First-principles data

an O vacancy with added NH near the interface of amorphous HfO2 on monolayer WSe2, 2.0 Å into the amorphous HfO2 from interface 1 | HISS (remark: one site in one model; the defect moves or rebonds away from this site; includes a wider rearrangement of the stack; a lower structure may be missing; not checked against measurements) | passivation reaction energy (negative if exothermic) exchanging atoms with N2 molecules and H2 molecules (Fermi level at mid-gap of monolayer WSe2): -1.95 eV | passivation reaction energy (negative if exothermic) from NH3, releasing H2 (Fermi level at mid-gap of monolayer WSe2): -0.72 eV
Ga dangling bond (backed by two As and one O) with added NH2 near the interface of Al2O3 on cation-terminated In0.5Ga0.5As(001), 0.3 Å inside In0.5Ga0.5As from interface 2, where its bottom cation-terminated (001) surface meets Al2O3 | hybrid DFT (HSE06) (remark: one site in one model; the site was built around H, so may be tight; a lower structure may be missing; the passivant also bonds to other atoms; not checked against measurements) | passivation reaction energy (negative = exothermic) with N2 and H2 molecules as reservoirs, E_F at mid-gap of In0.5Ga0.5As: -0.95 eV | NH3-based passivation reaction energy with 1/2 H2 by-product (negative if exothermic), Fermi energy at mid-gap of In0.5Ga0.5As: 0.17 eV
an O vacancy with added NH near the interface of amorphous HfO2 on amorphous In2O3, 0.6 Å into the amorphous In2O3 from interface 1 | HISS (remark: one site in one model; a lower state of another sort isn't counted; a lower structure may be missing; the passivant doesn't stay bonded at the defect; the defect moves or rebonds away from this site; includes a wider rearrangement of the stack; not checked against measurements) | passivation energy relative to N2 and H2 molecular reservoirs (negative = exothermic), E_F at midgap of amorphous In2O3: -1.27 eV | reaction energy of defect + NH3 → passivated defect + H2 (negative if exothermic), Fermi level at mid-gap of amorphous In2O3: -0.04 eV
Si dangling bond (backed by three C) with added NH2 near the interface of Al2O3 on 4H-SiC(0001), depth 0.9 Å in the 4H-SiC, Al2O3 on Si-face (0001), interface 1 | DFT (r2SCAN) (remark: one site in one model; the site was built around H, so may be tight; a lower structure may be missing; the passivant also bonds to other atoms; its depth differs with its charge; not checked against measurements) | passivation reaction energy (negative if exothermic) exchanging atoms with N2 molecules and H2 molecules (Fermi level at mid-gap of 4H-SiC): -2.29 eV | ΔE_pass for NH3 → 1/2 H2 passivation (exothermic < 0), E_F at midgap of 4H-SiC: -1.30 eV